LaO(NO3) in Pcca, #54 was studied in r²SCAN+rVV10 shifted to the HSE06 gap, where its onset of direct absorption at 1 per μm equals 4.72 eV, its computed onset above band gap equals 0.11 eV, its onset of direct absorption at 10 per μm equals 5.16 eV, its direct absorption at 589 nm equals 0.00 per μm and its efficiency of an ideal solar cell 0.5 μm thick by direct absorption equals 0.0 %.

Within r²SCAN shifted to the HSE06 gap + spin-orbit coupling, the sodium aluminum uranium oxide NaAlUO5 in C2/c, #15 is found to have an onset of direct absorption at 1 per μm of 3.65 eV, a computed onset above band gap of 0.08 eV, an onset of direct absorption at 10 per μm of 4.55 eV, a direct absorption at 589 nm of 0.00 per μm and an efficiency of an ideal solar cell 0.5 μm thick by direct absorption of 0.7 %.

CdTaSbO6 in P-31c, #163 was studied in r²SCAN shifted to the HSE06 gap, where its onset of direct absorption at 1 per μm equals 4.84 eV, its computed onset above band gap equals 0.56 eV, its onset of direct absorption at 10 per μm equals 5.41 eV, its direct absorption at 589 nm equals 0.00 per μm and its efficiency of an ideal solar cell 0.5 μm thick by direct absorption equals 0.0 %.

the thallium copper fluoride TlCuF2 in P21/m, #11 was studied in r²SCAN+rVV10 shifted to the HSE06 gap, where its onset of direct absorption at 1 per μm equals 3.47 eV, its computed onset above band gap equals 0.16 eV, its onset of direct absorption at 10 per μm equals 3.76 eV, its direct absorption at 589 nm equals 0.00 per μm and its efficiency of an ideal solar cell 0.5 μm thick by direct absorption equals 1.3 %.

RbK2YV2O8 in P-3m1, #164 was studied in r²SCAN shifted to the HSE06 gap, where its onset of direct absorption at 1 per μm equals 5.11 eV, its computed onset above band gap equals 0.13 eV, its onset of direct absorption at 10 per μm equals 5.40 eV, its direct absorption at 589 nm equals 0.00 per μm and its efficiency of an ideal solar cell 0.5 μm thick by direct absorption equals 0.0 %.

Within r²SCAN shifted to the HSE06 gap, the barium strontium zinc fluoride Ba2SrZn3F12 in R-3m, #166 is found to have an onset of direct absorption at 1 per μm of 8.26 eV, a computed onset above band gap of 1.26 eV, an onset of direct absorption at 10 per μm of 8.82 eV, a direct absorption at 589 nm of 0.00 per μm and an efficiency of an ideal solar cell 0.5 μm thick by direct absorption of 0.0 %.

Within r²SCAN+U shifted to the HSE06 gap, fenaksite (KNaFeSi4O10) is found to have an onset of direct absorption at 1 per μm of 5.62 eV, a computed onset above band gap of 2.43 eV, an onset of direct absorption at 10 per μm of 6.94 eV, a direct absorption at 589 nm of 0.00 per μm and an efficiency of an ideal solar cell 0.5 μm thick by direct absorption of 0.2 %.

C4H8Li2N8O10 in P-1, #2 was studied in r²SCAN+rVV10 shifted to the HSE06 gap, where its onset of direct absorption at 1 per μm equals 4.01 eV, its computed onset above band gap equals 0.29 eV, its onset of direct absorption at 10 per μm equals 4.01 eV, its direct absorption at 589 nm equals 0.00 per μm and its efficiency of an ideal solar cell 0.5 μm thick by direct absorption equals 0.0 %.

Within r²SCAN+rVV10 shifted to the HSE06 gap, the rubidium lead bromide Rb2PbBr4 in Pbam, #55 is found to have an onset of direct absorption at 1 per μm of 4.11 eV, a computed onset above band gap of 0.45 eV, an onset of direct absorption at 10 per μm of 4.87 eV, a direct absorption at 589 nm of 0.00 per μm and an efficiency of an ideal solar cell 0.5 μm thick by direct absorption of 0.0 %.

Within r²SCAN shifted to the HSE06 gap, the barium indium oxide BaIn2O4 in P21/m, #11 is found to have an onset of direct absorption at 1 per μm of 4.31 eV, a computed onset above band gap of 0.61 eV, an onset of direct absorption at 10 per μm of 4.69 eV, a direct absorption at 589 nm of 0.00 per μm and an efficiency of an ideal solar cell 0.5 μm thick by direct absorption of 0.0 %.

Within r²SCAN shifted to the HSE06 gap, RbSb(CO3)2 in C2/c, #15 is found to have an onset of direct absorption at 1 per μm of 5.98 eV, a computed onset above band gap of 0.20 eV, an onset of direct absorption at 10 per μm of 6.05 eV, a direct absorption at 589 nm of 0.00 per μm and an efficiency of an ideal solar cell 0.5 μm thick by direct absorption of 0.0 %.

K2MgI2Br2 in C2/m, #12 was studied in r²SCAN+rVV10 shifted to the HSE06 gap, where its onset of direct absorption at 1 per μm equals 4.73 eV, its computed onset above band gap equals 0.15 eV, its onset of direct absorption at 10 per μm equals 5.34 eV, its direct absorption at 589 nm equals 0.00 per μm and its efficiency of an ideal solar cell 0.5 μm thick by direct absorption equals 0.0 %.

Within r²SCAN+rVV10 shifted to the HSE06 gap, C12H12N2OS in P21, #4 is found to have an onset of direct absorption at 1 per μm of 4.03 eV, a computed onset above band gap of 0.00 eV, an onset of direct absorption at 10 per μm of 4.12 eV, a direct absorption at 589 nm of 0.00 per μm and an efficiency of an ideal solar cell 0.5 μm thick by direct absorption of 0.0 %.

Within r²SCAN+rVV10 shifted to the HSE06 gap, the potassium thallium chloride K5TlCl6 in C2/m, #12 is found to have an onset of direct absorption at 1 per μm of 5.53 eV, a computed onset above band gap of 0.02 eV, an onset of direct absorption at 10 per μm of 5.76 eV, a direct absorption at 589 nm of 0.00 per μm and an efficiency of an ideal solar cell 0.5 μm thick by direct absorption of 0.0 %.

TlNO3-III in Pnma was studied in r²SCAN shifted to the HSE06 gap, where its onset of direct absorption at 1 per μm equals 4.66 eV, its computed onset above band gap equals 0.11 eV, its onset of direct absorption at 10 per μm equals 4.85 eV, its direct absorption at 589 nm equals 0.00 per μm and its efficiency of an ideal solar cell 0.5 μm thick by direct absorption equals 0.0 %.

Within r²SCAN shifted to the HSE06 gap, Tutton salt Rb2Cu(SO4)2·6H2O is found to have an onset of direct absorption at 1 per μm of 5.81 eV, a computed onset above band gap of 1.27 eV, an onset of direct absorption at 10 per μm of 9.85 eV, a direct absorption at 589 nm of 0.00 per μm and an efficiency of an ideal solar cell 0.5 μm thick by direct absorption of 0.0 %.